{"formula": "potassium aluminate (KAlO₂)", "sg": "P4₁2₁2", "case": "gap: G0W0", "xc": "the Bethe-Salpeter equation (on r²SCAN's bands)", "BSE binding energy of the lowest singlet exciton [eV]": 0.842, "splitting between the lowest singlet and the first non-dark singlet [meV]": 150, "E(S_1) − E(T_1) [meV]": 112.8}
{"formula": "Y₂O₄", "sg": "P2₁/c", "case": "gap: G0W0", "xc": "the Bethe-Salpeter equation (on r²SCAN's bands)", "BSE binding energy of the lowest singlet exciton [eV]": 1.977, "energy of the first bright exciton relative to the lowest singlet exciton [meV]": 20, "splitting between the lowest singlet and the first non-dark singlet [meV]": 0.000, "total oscillator strength of the lowest bright exciton [per nm³]": 0.10, "lowest bright exciton oscillator strength for optimally polarised light [per nm³]": 0.3, "E(S_1) − E(T_1) [meV]": 1027.1}
{"formula": "ScYK₂Se₄", "sg": "P2/m", "xc": "the Bethe-Salpeter equation (on r²SCAN's bands)", "BSE binding energy of the lowest singlet exciton [eV]": 0.245, "splitting between the lowest singlet and the first non-dark singlet [meV]": 0.000, "E(S_1) − E(T_1) [meV]": 28.7}
{"formula": "TaCuK₂Se₄", "sg": "Fddd", "xc": "the Bethe-Salpeter equation (on r²SCAN's bands)", "BSE binding energy of the lowest singlet exciton [eV]": 0.728, "energy of the first bright exciton relative to the lowest singlet exciton [meV]": 348, "total oscillator strength of the lowest bright exciton [per nm³]": 0.85, "lowest bright exciton oscillator strength for optimally polarised light [per nm³]": 2.6, "E(S_1) − E(T_1) [meV]": 192.7}
{"formula": "Cs2Al2O3(O2)", "sg": "C2/m", "case": "gap: G0W0", "xc": "the Bethe-Salpeter equation (on r²SCAN's bands)", "BSE binding energy of the lowest singlet exciton [eV]": 2.625, "energy of the first bright exciton relative to the lowest singlet exciton [meV]": 2387, "splitting between the lowest singlet and the first non-dark singlet [meV]": 0.000, "total oscillator strength of the lowest bright exciton [per nm³]": 0.14, "lowest bright exciton oscillator strength for optimally polarised light [per nm³]": 0.4, "E(S_1) − E(T_1) [meV]": 1139.0}
{"formula": "ScHO", "sg": "F4̄3m", "xc": "the Bethe-Salpeter equation (on r²SCAN's bands)", "BSE binding energy of the lowest singlet exciton [eV]": 0.600, "energy of the first bright exciton relative to the lowest singlet exciton [meV]": 34, "total oscillator strength of the lowest bright exciton [per nm³]": 16.28, "lowest bright exciton oscillator strength for optimally polarised light [per nm³]": 16.3, "E(S_1) − E(T_1) [meV]": 45.8}
{"formula": "aluminum orthovanadate (AlVO₄)", "sg": "I4̄", "xc": "the Bethe-Salpeter equation (on r²SCAN's bands)", "BSE binding energy of the lowest singlet exciton [eV]": 2.989, "energy of the first bright exciton relative to the lowest singlet exciton [meV]": 334, "splitting between the lowest singlet and the first non-dark singlet [meV]": 334, "E(S_1) − E(T_1) [meV]": 355.4}
{"formula": "vanadium antimonate (VSbO₄)", "sg": "C2/c", "xc": "the Bethe-Salpeter equation (on r²SCAN's bands)", "BSE binding energy of the lowest singlet exciton [eV]": 0.366, "energy of the first bright exciton relative to the lowest singlet exciton [meV]": 0.000, "total oscillator strength of the lowest bright exciton [per nm³]": 2.17, "lowest bright exciton oscillator strength for optimally polarised light [per nm³]": 6.5, "E(S_1) − E(T_1) [meV]": 129.4}
{"formula": "ZnH(BF4)", "sg": "C2/c", "xc": "the Bethe-Salpeter equation (on r²SCAN's bands)", "BSE binding energy of the lowest singlet exciton [eV]": 1.929, "splitting between the lowest singlet and the first non-dark singlet [meV]": 450, "E(S_1) − E(T_1) [meV]": 1172.1}
{"formula": "cesium hexabromobismuthate(III) (Cs₃BiBr₆)", "sg": "P4₂/m", "case": "gap: HSE06", "xc": "the Bethe-Salpeter equation (on r²SCAN's bands)", "BSE binding energy of the lowest singlet exciton [eV]": 1.107, "energy of the first bright exciton relative to the lowest singlet exciton [meV]": 0.000, "total oscillator strength of the lowest bright exciton [per nm³]": 0.53, "lowest bright exciton oscillator strength for optimally polarised light [per nm³]": 1.6, "E(S_1) − E(T_1) [meV]": 640.8}
{"formula": "alpha-LiNH2", "sg": "I-4", "xc": "the Bethe-Salpeter equation (on r²SCAN's bands)", "BSE binding energy of the lowest singlet exciton [eV]": 1.186, "energy of the first bright exciton relative to the lowest singlet exciton [meV]": 0.000, "splitting between the lowest singlet and the first non-dark singlet [meV]": 0.000, "total oscillator strength of the lowest bright exciton [per nm³]": 1.60, "lowest bright exciton oscillator strength for optimally polarised light [per nm³]": 2.4, "E(S_1) − E(T_1) [meV]": 294.0}
{"formula": "GaAsCl₈", "sg": "P4̄", "xc": "the Bethe-Salpeter equation (on r²SCAN's bands)", "BSE binding energy of the lowest singlet exciton [eV]": 0.837, "energy of the first bright exciton relative to the lowest singlet exciton [meV]": 133, "total oscillator strength of the lowest bright exciton [per nm³]": 0.13, "E(S_1) − E(T_1) [meV]": 79.6}
{"formula": "NiAs-type BaO", "sg": "P63/mmc", "xc": "the Bethe-Salpeter equation (on r²SCAN's bands)", "BSE binding energy of the lowest singlet exciton [eV]": 0.371, "energy of the first bright exciton relative to the lowest singlet exciton [meV]": 25, "total oscillator strength of the lowest bright exciton [per nm³]": 0.67, "lowest bright exciton oscillator strength for optimally polarised light [per nm³]": 2.0, "E(S_1) − E(T_1) [meV]": 17.5, "experiment": "BaO (Fm-3m): exciton binding energy 56 meV"}
{"formula": "N-phase sodium niobium oxide", "case": "gap: G0W0", "xc": "the Bethe-Salpeter equation (on r²SCAN's bands)", "BSE binding energy of the lowest singlet exciton [eV]": 0.662, "splitting between the lowest singlet and the first non-dark singlet [meV]": 196, "E(S_1) − E(T_1) [meV]": 155.2}
{"formula": "Tl₂LiCs₂Cl₅", "sg": "I4̄m2", "xc": "the Bethe-Salpeter equation (on r²SCAN's bands)", "BSE binding energy of the lowest singlet exciton [eV]": 0.502, "energy of the first bright exciton relative to the lowest singlet exciton [meV]": 0.000, "total oscillator strength of the lowest bright exciton [per nm³]": 1.39, "E(S_1) − E(T_1) [meV]": 188.0}
{"formula": "TlF", "sg": "Cmcm", "xc": "the Bethe-Salpeter equation (on r²SCAN's bands)", "BSE binding energy of the lowest singlet exciton [eV]": 0.423, "E(S_1) − E(T_1) [meV]": 125.6}
{"formula": "Cs₂GeP₂O₇", "sg": "Pba2", "case": "gap: G0W0", "xc": "the Bethe-Salpeter equation (on r²SCAN's bands)", "BSE binding energy of the lowest singlet exciton [eV]": 1.121, "energy of the first bright exciton relative to the lowest singlet exciton [meV]": 280, "splitting between the lowest singlet and the first non-dark singlet [meV]": 280, "total oscillator strength of the lowest bright exciton [per nm³]": 0.90, "lowest bright exciton oscillator strength for optimally polarised light [per nm³]": 2.7, "E(S_1) − E(T_1) [meV]": 1101.7}
{"formula": "AuCs₃Te₂", "sg": "R3̄c", "xc": "the Bethe-Salpeter equation (on r²SCAN's bands)", "BSE binding energy of the lowest singlet exciton [eV]": 0.537, "E(S_1) − E(T_1) [meV]": 237.3}
{"formula": "TiNa₄S₄", "sg": "I4̄2m", "xc": "the Bethe-Salpeter equation (on r²SCAN's bands)", "BSE binding energy of the lowest singlet exciton [eV]": 1.860, "energy of the first bright exciton relative to the lowest singlet exciton [meV]": 250, "total oscillator strength of the lowest bright exciton [per nm³]": 0.25, "lowest bright exciton oscillator strength for optimally polarised light [per nm³]": 0.7, "E(S_1) − E(T_1) [meV]": 175.6}
{"formula": "NbCa₂O₃N", "sg": "Pca2₁", "xc": "the Bethe-Salpeter equation (on r²SCAN's bands)", "BSE binding energy of the lowest singlet exciton [eV]": 0.514, "energy of the first bright exciton relative to the lowest singlet exciton [meV]": 0.000, "splitting between the lowest singlet and the first non-dark singlet [meV]": 0.000, "total oscillator strength of the lowest bright exciton [per nm³]": 1.15, "lowest bright exciton oscillator strength for optimally polarised light [per nm³]": 3.5, "E(S_1) − E(T_1) [meV]": 190.5}
{"formula": "PH4Br", "sg": "P4/nmm", "xc": "the Bethe-Salpeter equation (on r²SCAN's bands)", "BSE binding energy of the lowest singlet exciton [eV]": 0.561, "E(S_1) − E(T_1) [meV]": 150.6}
{"formula": "Hg2Zn2(SO4)3", "sg": "C2/c", "xc": "the Bethe-Salpeter equation (on r²SCAN's bands)", "BSE binding energy of the lowest singlet exciton [eV]": 1.048, "energy of the first bright exciton relative to the lowest singlet exciton [meV]": 0.000, "splitting between the lowest singlet and the first non-dark singlet [meV]": 0.000, "total oscillator strength of the lowest bright exciton [per nm³]": 0.99, "lowest bright exciton oscillator strength for optimally polarised light [per nm³]": 3.0, "E(S_1) − E(T_1) [meV]": 1026.3}
{"formula": "TlAlF4", "sg": "P4/mmm", "xc": "the Bethe-Salpeter equation (on r²SCAN's bands)", "BSE binding energy of the lowest singlet exciton [eV]": 1.083, "energy of the first bright exciton relative to the lowest singlet exciton [meV]": 0.000, "total oscillator strength of the lowest bright exciton [per nm³]": 8.05, "lowest bright exciton oscillator strength for optimally polarised light [per nm³]": 12.1, "E(S_1) − E(T_1) [meV]": 631.8}
{"formula": "Al₃In₂K₂F₁₃", "sg": "P1̄", "xc": "the Bethe-Salpeter equation (on r²SCAN's bands)", "BSE binding energy of the lowest singlet exciton [eV]": 1.047, "energy of the first bright exciton relative to the lowest singlet exciton [meV]": 0.000, "splitting between the lowest singlet and the first non-dark singlet [meV]": 0.000, "total oscillator strength of the lowest bright exciton [per nm³]": 3.20, "lowest bright exciton oscillator strength for optimally polarised light [per nm³]": 9.6, "E(S_1) − E(T_1) [meV]": 490.4}
{"formula": "MgCs₃H₄F", "sg": "I4/mcm", "xc": "the Bethe-Salpeter equation (on r²SCAN's bands)", "BSE binding energy of the lowest singlet exciton [eV]": 0.882, "energy of the first bright exciton relative to the lowest singlet exciton [meV]": 0.000, "total oscillator strength of the lowest bright exciton [per nm³]": 1.21, "lowest bright exciton oscillator strength for optimally polarised light [per nm³]": 1.8, "E(S_1) − E(T_1) [meV]": 421.7}
{"formula": "MoRbO₃F", "sg": "Cm", "case": "gap: HSE06", "xc": "the Bethe-Salpeter equation (on r²SCAN's bands)", "BSE binding energy of the lowest singlet exciton [eV]": 1.777, "energy of the first bright exciton relative to the lowest singlet exciton [meV]": 723, "total oscillator strength of the lowest bright exciton [per nm³]": 0.29, "lowest bright exciton oscillator strength for optimally polarised light [per nm³]": 0.9, "E(S_1) − E(T_1) [meV]": 294.1}
{"formula": "lithium zinc silicate (Li₂ZnSiO₄)", "sg": "Pc", "xc": "the Bethe-Salpeter equation (on r²SCAN's bands)", "BSE binding energy of the lowest singlet exciton [eV]": 0.744, "energy of the first bright exciton relative to the lowest singlet exciton [meV]": 114, "splitting between the lowest singlet and the first non-dark singlet [meV]": 114, "total oscillator strength of the lowest bright exciton [per nm³]": 0.21, "lowest bright exciton oscillator strength for optimally polarised light [per nm³]": 0.6, "E(S_1) − E(T_1) [meV]": 245.1}
{"formula": "BeLi₄N₂", "sg": "R3̄m", "xc": "the Bethe-Salpeter equation (on r²SCAN's bands)", "BSE binding energy of the lowest singlet exciton [eV]": 0.566, "energy of the first bright exciton relative to the lowest singlet exciton [meV]": 389, "total oscillator strength of the lowest bright exciton [per nm³]": 0.71, "E(S_1) − E(T_1) [meV]": 141.1}
{"formula": "Hg₂NaKF₆", "sg": "R3", "xc": "the Bethe-Salpeter equation (on r²SCAN's bands)", "BSE binding energy of the lowest singlet exciton [eV]": 0.890, "E(S_1) − E(T_1) [meV]": 226.1}
{"formula": "BaK₄P₂Se", "sg": "I4/mcm", "case": "gap: HSE06", "xc": "the Bethe-Salpeter equation (on r²SCAN's bands)", "BSE binding energy of the lowest singlet exciton [eV]": 0.323, "E(S_1) − E(T_1) [meV]": 280.6}
{"formula": "ZnCl2", "sg": "Pna21", "xc": "the Bethe-Salpeter equation (on r²SCAN's bands)", "BSE binding energy of the lowest singlet exciton [eV]": 0.711, "energy of the first bright exciton relative to the lowest singlet exciton [meV]": 0.000, "splitting between the lowest singlet and the first non-dark singlet [meV]": 0.000, "total oscillator strength of the lowest bright exciton [per nm³]": 1.93, "lowest bright exciton oscillator strength for optimally polarised light [per nm³]": 5.8, "E(S_1) − E(T_1) [meV]": 225.6}
{"formula": "(NO2)AgF4", "sg": "P-1", "xc": "the Bethe-Salpeter equation (on r²SCAN's bands)", "BSE binding energy of the lowest singlet exciton [eV]": 3.369, "E(S_1) − E(T_1) [meV]": 453.7}